DFT results

The (10-13) surface of Zr3B4N in P-6m2 was studied in DFT (r2SCAN), where its surface energy σ equals 3.0 J m-2. Within r2SCAN+rVV10, the (0 0 1) face of triclinic BeSi7B55As7 in #1 (remark: may be polar) is found to have a surface energy σ of 2.8 J m-2. Within DFT (r2SCAN), the (1 0 0) face of rock-salt magnesium sulfide is found to have a surface energy σ of 0.5 J m-2. The (0 2 1) face of orthorhombic W10Pr5Si10C3 in #65 was studied in DFT (r2SCAN), where its surface energy σ equals 1.8 J m-2. The (2 1 1) face of cubic Tc2WV in #225 was studied in DFT (PBEsol), where its surface energy σ equals 3.4 J m-2. Within DFT (r2SCAN), the (24-1) surface of PtZn4 in Cm is found to have a surface energy σ of 1.2 J m-2. Within r2SCAN+rVV10, the (10-17) face of rhombohedral NaKCl2 in #166 is found to have a surface energy σ of 0.3 J m-2. Within DFT (r2SCAN), the (1 0 0) face of orthorhombic Ge3As4 in #62 is found to have a surface energy σ of 0.4 J m-2. The (2 1 1) face of triclinic BF12SOClC2 in #1 was studied in r2SCAN+D4, where its surface energy σ equals 0.1 J m-2. Within DFT (r2SCAN), the (10-10) face of hexagonal potassium fluoride (KF) in #194 is found to have a surface energy σ of 0.4 J m-2. Within r2SCAN+rVV10, the (0001) surface of K2Cu3Se3 in P63/mcm is found to have a surface energy σ of 0.4 J m-2. Within r2SCAN+rVV10, the (11-23) surface of CsKZn2As2 in P-3m1 (remark: perhaps lowered by a distortion) is found to have a surface energy σ of 0.5 J m-2.